Crystal	Space group	Theory	Remark	Formation energy [eV per atom]
rhombohedral germylsodium (NaGeH$_{3}$)	R3m, rhombohedral	RPA@r2SCAN	doubtful: it includes the strain energy of another functional's geometry	0.01